Task: estimate the r²SCAN result for a (10-14) slab of lanthanum tin arsenide (La2SnAs) (space group R-3m) (remark: on (10−14), next to La).
Answer: barrier to splitting adsorbed H2 in r2SCAN 0.11 eV and transition-state energy for splitting H2 in r2SCAN 0.00 eV

Task: estimate the r²SCAN result for the (0001) surface of TaGe2 (space group P6222) (remark: on (0001), next to Ta).
Answer: barrier to splitting adsorbed H2 in r2SCAN 0.31 eV, transition-state energy for splitting H2 in r2SCAN -0.31 eV and energy of H2's fragments side by side in r2SCAN -0.41 eV

Task: estimate the r²SCAN result for the (10-10) surface of TbMgGa (space group P-62m) (remark: on the TbMgGa side of (10−10), next to Ga and Tb).
Answer: barrier to splitting adsorbed H2 in r2SCAN 0.07 eV and transition-state energy for splitting H2 in r2SCAN -0.23 eV

Task: estimate the r²SCAN result for Be2Si2As3P (30-1) (space group C2) (remark: on (30−1), nearest to As and Si).
Answer: barrier to splitting adsorbed H2 in r2SCAN 0.23 eV, barrier to splitting gaseous H2 in r2SCAN 0.157 eV and transition-state energy for splitting H2 in r2SCAN 0.16 eV

Task: estimate the r²SCAN result for the (110) surface of Sc3Ni6Ge2 (space group Im-3m) (remark: on the ScNiGe side of (110), next to Sc).
Answer: barrier to splitting adsorbed H2 in r2SCAN 0.16 eV and transition-state energy for splitting H2 in r2SCAN -0.05 eV

Q: What does r²SCAN give for the (131) surface of Y5ZrN6 (space group C2/m) (remark: on (131), next to N and Y)?
A: The barrier to splitting adsorbed H2 in r2SCAN is 0.37 eV, the barrier to splitting gaseous H2 in r2SCAN is 0.257 eV, the energy of H2's fragments side by side in r2SCAN is -0.11 eV and the transition-state energy for splitting H2 in r2SCAN is 0.26 eV.

Q: What does r²SCAN give for intermetallic Sr3Cd2Sn3 (010) (space group Cmcm) (remark: on (010), next to Sn and Sr)?
A: The barrier to splitting adsorbed H2 in r2SCAN is 0.65 eV, the barrier to splitting gaseous H2 in r2SCAN is 0.554 eV, the energy of H2's fragments side by side in r2SCAN is 0.42 eV and the transition-state energy for splitting H2 in r2SCAN is 0.55 eV.

Q: What does r²SCAN give for a (100) slab of nickel gallium oxide (Ni2GaO4) (space group Fd-3m) (remark: on the Ga side of (100), next to Ni and O)?
A: The barrier to splitting adsorbed H2 in r2SCAN is 0.74 eV, the barrier to splitting gaseous H2 in r2SCAN is 0.63 eV and the transition-state energy for splitting H2 in r2SCAN is 0.63 eV.

Task: estimate the r²SCAN result for a (10-14) slab of scandium oxide (Sc16O15) (space group R-3m) (remark: on the ScO side of (10−14), next to Sc).
Answer: barrier to splitting adsorbed H2 in r2SCAN 0.02 eV, energy of H2's fragments side by side in r2SCAN -1.48 eV and transition-state energy for splitting H2 in r2SCAN -0.12 eV

Q: What does r²SCAN give for a (010) slab of scandium zirconium nitride (Sc4ZrN5) (space group Immm) (remark: on (010), next to N and Sc)?
A: The barrier to splitting adsorbed H2 in r2SCAN is 0.58 eV, the barrier to splitting gaseous H2 in r2SCAN is 0.488 eV, the energy of H2's fragments side by side in r2SCAN is 0.32 eV and the transition-state energy for splitting H2 in r2SCAN is 0.49 eV.

Q: What does r²SCAN give for a (20-1) slab of gallium titanium oxide (Ga2Ti7O6) (space group C2/m) (remark: on the O side of (20−1), next to Ti)?
A: The barrier to splitting adsorbed H2 in r2SCAN is 0.03 eV, the energy of H2's fragments side by side in r2SCAN is -1.52 eV and the transition-state energy for splitting H2 in r2SCAN is -0.24 eV.

Task: estimate the r²SCAN result for a (131) slab of scandium oxide (Sc5O6) (space group C2/m) (remark: on (131), next to Sc).
Answer: barrier to splitting adsorbed H2 in r2SCAN 0.02 eV, energy of H2's fragments side by side in r2SCAN -1.32 eV and transition-state energy for splitting H2 in r2SCAN -0.08 eV